DFT-LDA gives tin zinc oxide (SnZnO$_{2}$) (C2/m, #12) (remark: doubtful) a reciprocal of the direction-averaged inverse hole effective mass of 1.610 m0.
DFT-LDA predicts that Al$_{6}$Sb$_{5}$As (Pm, #6) (+3% uniaxial strain along [100], other dimensions held) has a reciprocal of the direction-averaged inverse hole effective mass of 0.157 m0.
r2SCAN meta-GGA gives GaAlB$_{2}$N$_{4}$ (Amm2, #38) (+1% uniaxial strain along [100]) a reciprocal of the direction-averaged inverse hole effective mass of 0.615 m0, a strain energy per atom of 1.190 meV per atom and a σ$_{uniaxial}$ (tensile > 0) of 4.823 GPa.
r²SCAN+rVV10 predicts that PbCdSSe (R3m, #160) (+3% biaxial strain in the (0001) plane, other dimensions held) has a reciprocal of the direction-averaged inverse hole effective mass of 0.588 m0, a strain energy per atom of 15.65 meV per atom and a half-trace of the in-plane stress tensor (compression negative) of 3.251 GPa.
DFT (PBE) predicts that Zr3GeO8 (Cmmm) has a reciprocal of the direction-averaged inverse hole effective mass of 2.032 m0.
r2SCAN meta-GGA gives La$_{3}$Ti$_{2}$N$_{3}$O$_{4}$ (I-4m2, #119) a reciprocal of the direction-averaged inverse hole effective mass of 0.596 m0.
DFT (PBEsol) predicts that ZrSiC2 (P63mc) (-3% biaxial strain in the (0001) plane) has a reciprocal of the direction-averaged inverse hole effective mass of 0.571 m0, a strain energy per atom of 26.50 meV per atom and a half-trace of the in-plane stress tensor (compression negative) of -11.25 GPa.
vdW-DF2 predicts that Si2GeO6 (C2) (remark: doubtful) has a reciprocal of the direction-averaged inverse hole effective mass of 3.711 m0.
PBE+D3(BJ) predicts that SbSBr (Pnma, #62) (+2.4% biaxial strain in the (100) plane) has a reciprocal of the direction-averaged inverse hole effective mass of 0.825 m0, a strain energy per atom of 4.233 meV per atom and a half-trace of the in-plane stress tensor (compression negative) of 1.054 GPa.
rev-vdW-DF2 gives lithium sulfide (Li$_{2}$S) (P4$_{2}$/mnm, #136) a reciprocal of the direction-averaged inverse hole effective mass of 0.847 m0.
WC gives rhombohedral Al4C3 (R-3m) (+2.4% biaxial strain in the (11-20) plane) a reciprocal of the direction-averaged inverse hole effective mass of 0.644 m0.
DFT (PBE) gives scandium gallium nitride (ScGaN$_{2}$) (Pna2$_{1}$, #33) (remark: doubtful) a reciprocal of the direction-averaged inverse hole effective mass of 7.138 m0.
r²SCAN+rVV10 gives Sc2GeHfO6 (R-3) (at 3 GPa) a reciprocal of the direction-averaged inverse hole effective mass of 1.186 m0.
r2SCAN meta-GGA gives magnesium zinc oxide (Mg$_{2}$Zn$_{3}$O$_{5}$) (Imm2, #44) (+1.5% biaxial strain in the (010) plane) (remark: doubtful) a reciprocal of the direction-averaged inverse hole effective mass of 1.222 m0.
rev-vdW-DF2 gives tungsten molybdenum telluride (WMoTe$_{4}$) (P-3m1, #164) (+2% biaxial strain in the (0001) plane) (remark: doubtful) a reciprocal of the direction-averaged inverse hole effective mass of 1.294 m0.
DFT (PBE) gives sodium lithium tantalum oxide (NaLiTa$_{2}$O$_{6}$) (R3, #146) (-1% biaxial strain in the (10-10) plane) a reciprocal of the direction-averaged inverse hole effective mass of 2.721 m0, a strain energy per atom of 2.076 meV per atom and a half-trace of the in-plane stress tensor (compression negative) of -2.615 GPa.
LDA+U predicts that tantalum niobium oxide (Ta$_{3}$NbO$_{10}$) (Pm, #6) (remark: doubtful) has a reciprocal of the direction-averaged inverse hole effective mass of 4.667 m0.
PBE+U predicts that Zn$_{2}$VAsO$_{7}$ (C2/m, #12) (C2/m order with 100% unlike pairs) (remark: doubtful) has a reciprocal of the direction-averaged inverse hole effective mass of 2.061 m0.
DFT (PBE) predicts that Zr5SiN8 (R-3m) (remark: doubtful) has a reciprocal of the direction-averaged inverse hole effective mass of 0.608 m0.
DFT-LDA gives SrSc2TiO6 (R32) (remark: doubtful) a reciprocal of the direction-averaged inverse hole effective mass of 1.527 m0.
DFT (PBE) predicts that potassium gold arsenide (K$_{2}$AuAs) (Cmcm, #63) (+1% biaxial strain in the (001) plane) (remark: doubtful) has a reciprocal of the direction-averaged inverse hole effective mass of 1.483 m0.
DFT (PBEsol) predicts that Li2TaAsO6 (R-3) has a reciprocal of the direction-averaged inverse hole effective mass of 2.518 m0, a Voigt–Reuss–Hill shear modulus of 115.6 GPa, a polycrystalline Young's modulus (Hill) of 283.4 GPa, an elastic tensor component C$_{11}$ of 311.2 GPa and an elastic tensor component C$_{12}$ of 57.54 GPa.
r²SCAN+rVV10 predicts that zirconium tin selenide (ZrSnSe$_{4}$) (I-4, #82) (remark: doubtful) has a reciprocal of the direction-averaged inverse hole effective mass of 0.684 m0.
DFT (PBEsol) gives CsRbClI (P4mm, #99) (-3.6% biaxial strain in the (001) plane) (remark: doubtful) a reciprocal of the direction-averaged inverse hole effective mass of 1.145 m0.